| compound | space group | method | formation energy [eV atom⁻¹] | lab value |
|---|---|---|---|---|
| LuRuB₂ | Pnma, orthorhombic | DFT-r2SCAN | -0.7 | - |
| Ti3MoRh | Cmcm | DFT-r2SCAN | -0.4 | - |
| Cs2Rb2P2O7 | C2/m | DFT-r2SCAN | -2.4 | - |
| Na₂Rh₂GeSe₆ | C2/m, monoclinic | DFT-r2SCAN | -0.7 | - |
| SrMg₄Ag₅ | P4/mmm, tetragonal | DFT-r2SCAN | -0.2 | - |
| ScRhAgAu | Pmmm | DFT-r2SCAN | -0.6 | - |
| Ce2PmSmN4 | P2/m | DFT-r2SCAN | -1.7 | - |
| Ba₂FeCl₆ | P2₁/c, monoclinic | r2SCAN+U+rVV10 | -2.4 | - |
| Ca(ClO₄)₂·4H₂O | P1̄, triclinic | r2SCAN+rVV10 | -0.9 | formation enthalpy -465.8 kcal/mol for Ca(ClO4)2(H2O)4, or -0.8782 eV/atom (298 K) |
| Sc4Al3Sn | Pmm2 | DFT-r2SCAN | -0.5 | - |
| ScNi4Al3 | R-3m | DFT-r2SCAN | -0.6 | - |
| Tl6Se2IBr2 | C2/m | r2SCAN+rVV10 | -0.6 | - |
| Nb₃Rh₂Pd | P4/mmm, tetragonal | DFT-r2SCAN | -0.4 | - |
| Hf₂Pt₃Zn | P4mm, tetragonal | DFT-r2SCAN | -1.0 | - |
| RbPbMnCl₅ | C2/c, monoclinic | r2SCAN+U+rVV10 | -1.6 | - |
| Cs₃SrZn₂F₉ | P3̄m1, trigonal | DFT-r2SCAN | -3.1 | - |
| Y₂Ir₂In | C2/c, monoclinic | DFT-r2SCAN | -0.9 | - |
| SrY₂Si₃O₁₀ | P2₁/m, monoclinic | DFT-r2SCAN | -3.4 | - |
| Eu5Ge3 | I4/mcm | DFT-r2SCAN | -0.7 | - |
| La₃Ag₂Zn₃ | Cmcm, orthorhombic | DFT-r2SCAN | -0.3 | - |
| Sr₃Mg₂Au₃Sn | Amm2, orthorhombic | DFT-r2SCAN | -0.7 | - |
| K₂LiPuBr₆ | P2₁/c, monoclinic | r2SCAN+U | -2.0 | - |
| Y₃Mg₂CrS₈ | R3̄m, rhombohedral | DFT-r2SCAN | -1.9 | - |
| Sc4Zn3In | R-3m | DFT-r2SCAN | -0.4 | - |